β-Ga2O3 in C2/m, C on O's site next to Ti on Ga's site, charge 0, spin 1/2, on the Ga site with 6 O at a mean 2.00 Å and the O site with 3 Ga at a mean 1.87 Å, about Cs symmetry, nucleus: Ga with 3 O at 1.86 to 1.89 Å and 1 C at 1.89 Å, 1.89 Å from the atom with the most spin, mean of 2 alike
functional: PBEsol on HSE06 geometries
remark: this charge is never the stable one
nuclear quadrupole coupling constant (NQCC) of gallium-69: -29.3 MHz
net unpaired spin inside the atomic Voronoi polyhedron: 0.008 electrons

gallium nitride, substitutional Ca impurity at the Ga site (CaGa), charge +1, spin 1, about Cs symmetry, nucleus: Ga with 4 N at 1.92 to 1.96 Å, 1.96 Å from the atom with the most spin, mean of 4 alike
functional: PBEsol on HSE06 geometries
nuclear quadrupole coupling constant (NQCC) of gallium-69: 13.0 MHz
net unpaired spin inside the atomic Voronoi polyhedron: -0.001 electrons